DFT results

We ran r²SCAN on NbOCl3·H2O [P21] and found that its net spin moment is 0.00 μ_B/atom.
When monoclinic Rb2GeOS2 [C2/m] is calculated with r2SCAN+rVV10, the net spin moment is 0.00 μ_B/atom.
When rhombohedral BaSn2V2O8 [R-3m] is calculated with r²SCAN, the net spin moment is 0.00 μ_B/atom.
When Ni3In2Ge [P-6m2] is calculated with r²SCAN, the net spin moment is 0.00 μ_B/atom.
When orthorhombic KPtSbO4 [Pnma] is calculated with r²SCAN, the net spin moment is 0.00 μ_B/atom.
We ran r²SCAN on orthorhombic SrZn(CN2)2 [Cmc21] and found that its net spin moment is 0.00 μ_B/atom.
We ran r²SCAN on trigonal LiIrS2 [P-3m1] and found that its net spin moment is 0.00 μ_B/atom.
When tetragonal HfNb2 [I4/mmm] is calculated with r²SCAN, the net spin moment is 0.00 μ_B/atom.
When MoMn2B4 [Immm] is calculated with PBE, the net spin moment is 0.49 μ_B/atom.
We ran r2SCAN+rVV10 on trigonal Na2PtBr6 [P-3] and found that its net spin moment is 0.00 μ_B/atom.
We ran PBEsol on rhombohedral NaZr2Te3 [R3m] and found that its net spin moment is 0.00 μ_B/atom.
We ran r²SCAN on TlAlO2 [R32] and found that its net spin moment is 0.00 μ_B/atom.
We ran r²SCAN on trigonal Nb2Ni11Ga7 [P-3m1] and found that its net spin moment is 0.00 μ_B/atom.
We ran r2SCAN+rVV10 on tetragonal Cs3RbKI5 [P4mm] and found that its net spin moment is 0.00 μ_B/atom.
We ran r2SCAN+rVV10 on tetragonal MgZnGe2As4 [I-4] and found that its net spin moment is 0.00 μ_B/atom.
We ran PBEsol on tetragonal LiSr2RhH6 [P4/mmm] and found that its net spin moment is 0.00 μ_B/atom.
When cubic Os2HfSn [Fm-3m] is calculated with PBE, the net spin moment is 0.00 μ_B/atom.
We ran PBE on TiTaC [Cmmm] and found that its net spin moment is 0.00 μ_B/atom.
When CsTaO3 [Cmcm] is calculated with r²SCAN, the net spin moment is 0.00 μ_B/atom.
We ran r²SCAN on Rb4OF2 [I4/mmm] and found that its net spin moment is 0.00 μ_B/atom.
We ran r2SCAN+rVV10 on LiCa2PtN2 [Pmmm] and found that its net spin moment is 0.00 μ_B/atom.
When PdPtAl2 [Fm-3m] is calculated with r²SCAN, the net spin moment is 0.00 μ_B/atom.
When KZnAs [P63/mmc] is calculated with r2SCAN+rVV10, the net spin moment is 0.00 μ_B/atom.
We ran r²SCAN on CaMgSn2P4 [I-4] and found that its net spin moment is 0.00 μ_B/atom.
When monoclinic Pb2(CN2)S [P21/m] is calculated with r²SCAN, the net spin moment is 0.00 μ_B/atom.
We ran r2SCAN+rVV10 on rhombohedral Li4SrAs2 [R-3m] and found that its net spin moment is 0.00 μ_B/atom.
We ran r²SCAN on cubic OsBe2 [Fd-3m] and found that its net spin moment is 0.00 μ_B/atom.
We ran PBEsol on orthorhombic VSbO4 [Pmn21] and found that its net spin moment is 0.00 μ_B/atom.
We ran r2SCAN+rVV10 on Ag2PbHgCl6 [R3] and found that its net spin moment is 0.00 μ_B/atom.
We ran r²SCAN on cubic MgPdSe [F-43m] and found that its net spin moment is 0.00 μ_B/atom.
We ran r2SCAN+U on trigonal Sc2MoO6 [P321] and found that its net spin moment is 0.00 μ_B/atom.
When Y3GeC [Pm-3m] is calculated with r2SCAN+rVV10, the net spin moment is 0.00 μ_B/atom.